First-principles data

single-layer SnS-type PbSnSe<sub>2</sub> with upper Sn/Se and lower Pb/Se atoms, uniform polarization reversal at fixed lattice by r2SCAN+rVV10 (remark: not checked against measurements) → switching barrier 13.50 meV per 4-atom cell
single-layer SnS-type PbGeSe<sub>2</sub> with upper Ge/Se and lower Pb/Se atoms, uniform polarization reversal at fixed lattice by r2SCAN+rVV10 (remark: not checked against measurements) → switching barrier 152.78 meV per 4-atom cell
one monolayer of Pb<sub>2</sub>SeTe in the SnS structure type, oriented with Pb,Se above and Pb,Te below, uniform polarization reversal at fixed lattice by r2SCAN meta-GGA (remark: not checked against measurements) → switching barrier 10.43 meV per 4-atom cell
SnSiSSe in SnS-type monolayer form, Si and Se up, Sn and S down, uniform polarization reversal at fixed lattice by HSE06 on r2SCAN+rVV10 geometries (remark: not checked against measurements; not at this method's own saddle) → switching barrier 545.77 meV per 4-atom cell